Simulation summary

| crystal | symmetry | system | method | remark | result |
|---|---|---|---|---|---|
| NiAs-type MgSe | P63/mmc | - | the study of doping limits (r²SCAN, against HSE06's band edges) | - | EF − EV at the p-type doping limit -0.18 eV; n-type doping limit below the conduction band minimum 0.43 eV; larger of the n-type and p-type doping limits 0.43 eV |
| (010)-oriented monoclinic TaMgYSrO6 surface | Pc | - | DFT-r2SCAN | - | specific surface energy 1.38 J m⁻² |
| trigonal AuPtTi2BN | P-3m1 | - | DFT-r2SCAN | - | cell volume per atom 12.2 A^3/atom |
| Zn12Sn12As6P17N | P1 | - | r²SCANh | - | cell volume per atom 22.7 A^3/atom |
| hexagonal Pd6WTi | P6_3/mmc | - | DFT-r2SCAN | - | calculated energy gap 0.00 eV |
| tetragonal NaKO | P4/nmm | element: O | DFT-r2SCAN | - | surface oxygen vacancy formation energy 3.87 eV |
| orthorhombic PtPdSe2 | Pmna | - | DFT-r2SCAN | - | total magnetic moment per atom 0.00 μB/atom |
| monoclinic TcPt15S16 | C2/m | - | DFT-r2SCAN | - | incompressibility 154 GPa |
| (331)-oriented pyrochlore yttrium hafnate surface | - | - | DFT-r2SCAN | - | specific surface energy 1.30 J m⁻² |
| rhombohedral barium carbodiimide (BaCN2) | R-3m | (01-12) surface | r²SCAN+rVV10 | - | specific surface energy 0.40 J m⁻² |
| (2-1-12)-oriented trigonal WTaHf3Si3N surface | P-31m | - | DFT-r2SCAN | - | electron work function 3.95 eV |
| ScTi2Tc4 | R-3m | - | DFT-r2SCAN | - | incompressibility 201 GPa |
| TaNiAs2 | P63/mmc | (10-10) surface | RPBE | - | DFT (RPBE) adsorption energy for H* 0.23 eV |
| triclinic Mo9Al10FeO30 | P1 | - | r²SCAN+U | - | formation energy from the elements -2.55 eV/atom |
| hexagonal Os3NiCa2 | P6_3/mmc | - | DFT-r2SCAN | - | D_calc 11.42 g cm⁻³; cohesive energy per atom 5.48 eV/atom; density of states at the Fermi energy 0.772 per eV per atom |
| (131)-oriented ZrSi2-type titanium digermanide surface | - | - | DFT-r2SCAN | on (131), next to Ti | r2SCAN E_act for surface dissociation of H2 (gas-phase initial state) 0.23 eV; energy barrier for H2 dissociation from the molecularly adsorbed state (r²SCAN) 0.63 eV; r²SCAN transition state energy for dissociative chemisorption of H2 0.23 eV |